First-principles data

According to r2SCAN meta-GGA, Hf2PdCu2 (100) (space group P4/mbm, No. 127) (d_slab = 13.6 Å) has a work function of 3.75 eV.

At the PET-OMat-S (machine-learned potential) level, InGa2Y3N6 (space group Amm2, No. 38) shows a volume of 15.2 Å³/atom.

According to PBEsol+SOC, CeSnBi2 (space group C2/m, No. 12) has a density of states within about 0.4 eV of the Fermi level of 1.908 states/eV per atom.

According to r2SCAN meta-GGA, a neutral S-site vacancy (site 2 of 2) in Y8As3PS4 (space group R-3m, No. 166) (32 atoms per supercell) has a mean outward shift of the defect site's first shell of neighbours of 0.003 Å and a largest shift of a host atom of 0.032 Å.

At the r2SCAN meta-GGA level, ZrNi8 (space group I4/mmm, No. 139) shows a magnetic moment of 0.36 μB/atom.

According to r²SCAN-L, ZrCoGa2 (space group Cmcm, No. 63) has a density of states within about 0.2 eV of the Fermi level of 0.504 states/eV per atom.

At the HSE06 hybrid DFT level, L12 Pt3Al (311) (d_slab = 7.0 Å) shows a calculated band gap of 0.00 eV.

At the DFT (PBEsol) level, Zr2MoCu (110) (space group P4/mmm, No. 123) (d_slab = 4.7 Å) shows a surface energy of 1.88 J/m2.